According to DFT-PBEsol, randomly distributed S_Ru substitutional defects in hexagonal Ru (P6₃/mmc) (6.2 per 100 lattice sites) has a DOS at E_F of 0.86 states/(eV atom).
At the RPBE level, a single Bi adatom at an A step (with a square microfacet) of Ni(111) (remark: the same calculation in r2SCAN+rVV10 missed its lab check on metal adatoms) shows an adatom adsorption energy at the lower step edge, referenced to the isolated atom (negative if bound) of -3.835 eV.
At the HSE06 ΔSCF on r²SCAN+rVV10 geometries level, a C atom (in C6H18N3Sn; bonded to 3 H and N; one of 6 alike) of the adsorbed product of the step O-H* + Sn(NMe2)4 → O-Sn(NMe2)3* + HNMe2 on hydroxylated m-HfO₂(-111) with terminal and bridging OH coverages of 2.3 and 2.3 nm⁻² (coverage 0.76 per nm²) (remark: its lab check passed, but had no case like this; the product may have lower forms) shows a binding energy E_b of the carbon 1s level with respect to the vacuum level of the surface without adsorbates (calibrated to one measured line) of 290.43 eV.
At the DFT-r2SCAN level, an N vacancy near the interface of Al2SiO5 on GaN(0001) (1.5 Å into the GaN from interface 1, the Ga face, (0001), of GaN against Al2SiO5, at a site bonded to 4 Ga) (remark: one site in one model; the defect moves or rebonds away from this site; includes a wider rearrangement of the stack; not converged with the cell's size; the same calculation in HSE06 missed its lab check) shows an E(+3/+1) − E_V, with E_V of GaN of 1.80 eV.